First-principles data

1. TiTaNbN3 [Pmm2], under uniaxial strain of -2% in the [001] direction: DFT (LDA) density of states within about 0.4 eV of the Fermi energy 0.428 states/eV per atom
2. Nb2WVO8 [Cmm2], (001) in-plane biaxial strain of -1.5%: DFT (LDA) density of states within about 0.4 eV of the Fermi energy 0.437 states/eV per atom, DOS spin polarization near EF 17.63 %, max. atomic spin moment ms 1.591 μB
3. Si11C [Cm], +1.5% [010]/[001] shear strain: DFT-PBEsol density of states within about 0.4 eV of the Fermi energy 0.092 states/eV per atom, strain energy per atom 0.753 meV atom⁻¹, shear stress σs 0.872 GPa
4. GaBi [P4/nmm], on the lattice of InBi: DFT-PBEsol density of states within about 0.4 eV of the Fermi energy 0.435 states/eV per atom, Drude ħω_p (rms average over x, y and z) 3.806 eV, bare in-plane plasma frequency ωp,ab 4.101 eV, Drude ħω_p (c-axis component) 3.133 eV, ρ0λ averaged over transport directions 26.63 10⁻¹⁶ Ω m², in-plane ρλ product 24.27 10⁻¹⁶ Ω m²
5. LiZnC12 [P6/mmm], (11-20) in-plane biaxial strain of +1.6%: DFT-PBE density of states within about 0.4 eV of the Fermi energy 0.134 states/eV per atom, strain energy per atom 6.058 meV atom⁻¹, mean in-plane stress σ∥ (positive = tensile) 4.372 GPa
6. MgZn4O8 [F-43m]: SCAN (remark: doubtful) density of states within about 0.4 eV of the Fermi energy 1.222 states/eV per atom
7. HfNb2TiO8 [Pm]: TPSS density of states within about 0.4 eV of the Fermi energy 0.449 states/eV per atom
8. ZnMnAs [P4/nmm]: DFT-PBE density of states within about 0.4 eV of the Fermi energy 0.627 states/eV per atom, max. atomic spin moment ms 3.540 μB
9. HfZr2N3 [P-3m1], under uniaxial strain of +1% in the [11-20] direction: DFT-PBE density of states within about 0.4 eV of the Fermi energy 0.267 states/eV per atom, strain energy per atom 1.543 meV atom⁻¹, tension-positive uniaxial stress 4.201 GPa
10. Mo9PtCoCu [P4mm]: DFT-PBE density of states within about 0.4 eV of the Fermi energy 0.848 states/eV per atom, DOS spin polarization near EF -3.58 %, max. atomic spin moment ms 0.493 μB
11. Cu2CoAl [P-3m1], +1.5% uniaxial strain along [0001], other dimensions held: DFT-PBE density of states within about 0.4 eV of the Fermi energy 0.689 states/eV per atom, max. atomic spin moment ms 1.730 μB, strain energy per atom 2.023 meV atom⁻¹, tension-positive uniaxial stress 3.585 GPa
12. W3ReS8 [Pmm2]: PBE+D3(BJ) density of states within about 0.4 eV of the Fermi energy 0.224 states/eV per atom